Computed values

According to r2SCAN+U, magnesium molybdate (P21/c) (temperature: 300) has a r2SCAN+U Boltzmann-transport lattice thermal conductivity κl along the highest-κ direction at room temperature of 0.97 W/m-K, an orientation-averaged κph at room temperature with all elements monoisotopic (Boltzmann transport, r2SCAN with a Hubbard U correction) of 0.88 W/m-K, a four-phonon contribution to the total scattering rate of heat-carrying phonons at room temperature (BTE, r2SCAN+U) of 34.0 %, a MFP above which phonons contribute half of κL at room temperature from the Boltzmann transport equation with r²SCAN+U of 2.3 nm, a lattice thermal conductivity along the a axis at room temperature from the Boltzmann transport equation with r2SCAN+U of 0.89 W/m-K and a b-axis κL at room temperature from the phonon BTE with r2SCAN+U of 0.79 W/m-K.

At the r2SCAN+U level, InMoO3 (R3c) (temperature: 300) (remark: without scattering by spins) shows a r2SCAN+U Boltzmann-transport lattice thermal conductivity κl along the highest-κ direction at room temperature of 19.29 W/m-K, an orientation-averaged κph at room temperature with all elements monoisotopic (Boltzmann transport, r2SCAN with a Hubbard U correction) of 19.58 W/m-K, a lattice thermal conductivity along the a axis at room temperature from the Boltzmann transport equation with r2SCAN+U of 19.29 W/m-K, a b-axis κL at room temperature from the phonon BTE with r2SCAN+U of 19.29 W/m-K and a c-axis lattice thermal conductivity at room temperature from the Boltzmann transport equation with r2SCAN+U of 19.21 W/m-K.

According to r2SCAN+U+rVV10, Hg2Ni3O8 (C2/m) (temperature: 300) has a r2SCAN+U Boltzmann-transport lattice thermal conductivity κl along the highest-κ direction at room temperature of 9.28 W/m-K, an orientation-averaged κph at room temperature with all elements monoisotopic (Boltzmann transport, r2SCAN with a Hubbard U correction) of 7.05 W/m-K, a four-phonon contribution to the total scattering rate of heat-carrying phonons at room temperature (BTE, r2SCAN+U) of 4.7 %, a MFP above which phonons contribute half of κL at room temperature from the Boltzmann transport equation with r²SCAN+U of 31.7 nm, a lattice thermal conductivity along the a axis at room temperature from the Boltzmann transport equation with r2SCAN+U of 6.28 W/m-K and a b-axis κL at room temperature from the phonon BTE with r2SCAN+U of 6.02 W/m-K.

At the r2SCAN+U level, beta′-molybdic anhydride (temperature: 300) shows a r2SCAN+U Boltzmann-transport lattice thermal conductivity κl along the highest-κ direction at room temperature of 7.78 W/m-K, an orientation-averaged κph at room temperature with all elements monoisotopic (Boltzmann transport, r2SCAN with a Hubbard U correction) of 4.75 W/m-K, a four-phonon contribution to the total scattering rate of heat-carrying phonons at room temperature (BTE, r2SCAN+U) of 9.4 %, a MFP above which phonons contribute half of κL at room temperature from the Boltzmann transport equation with r²SCAN+U of 9.5 nm, a lattice thermal conductivity along the a axis at room temperature from the Boltzmann transport equation with r2SCAN+U of 7.78 W/m-K and a b-axis κL at room temperature from the phonon BTE with r2SCAN+U of 3.30 W/m-K.